Computed values

Task: estimate the PBE result for Li3NaH8O4Cl4 (C2/m, No. 12).
Answer: conduction-band effective mass 0.47 m₀

Task: estimate the PBE result for Ge2SnN4 (P2_1/m, No. 11).
Answer: conduction-band effective mass 0.17 m₀

Task: estimate the r2SCAN result for PbSnSi2O8 (Pm, No. 6).
Answer: conduction-band effective mass 0.32 m₀

Task: estimate the PBEsol result for NbV3O10 (Pm).
Answer: conduction-band effective mass 1.17 m₀

Task: estimate the r2SCAN+D3(BJ) result for PtZrS2Se2 (Pm, No. 6).
Answer: conduction-band effective mass 0.39 m₀

Task: estimate the r2SCAN result for WSnO5 (Pm, No. 6) (remark: doubtful).
Answer: conduction-band effective mass 1.72 m₀

Task: estimate the PBEsol result for BeZnGe2As2P2 (C2) (remark: doubtful).
Answer: conduction-band effective mass 0.20 m₀

Q: What does r2SCAN give for Cs2BrCl (Fm-3m, No. 225)?
A: The conduction-band effective mass is 0.34 m₀.

Task: estimate the BLYP result for Cs2FI (P4/mbm, No. 127).
Answer: conduction-band effective mass 0.35 m₀

Q: What does PBE give for CsRbZn2Br6 (P-6m2)?
A: The conduction-band effective mass is 0.33 m₀.

Task: estimate the PBE+D3 result for Cs3OCl (P63/mmc).
Answer: conduction-band effective mass 0.40 m₀

Task: estimate the PBEsol result for AlInCs2Br4Cl2 (I4/mmm, No. 139).
Answer: conduction-band effective mass 0.35 m₀

Task: estimate the LAK result for Ti2ZrHfSr4O12 (I4/mmm, No. 139).
Answer: conduction-band effective mass 0.76 m₀

Task: estimate the PBE result for ZrSiC2 (P63mc).
Answer: conduction-band effective mass 0.52 m₀

Task: estimate the PBE result for SiGeC2O8 (P1) (remark: doubtful).
Answer: conduction-band effective mass 1.02 m₀

Task: estimate the PBE+D3(BJ) result for SnGe3S8 (I-42m, No. 121).
Answer: conduction-band effective mass 0.21 m₀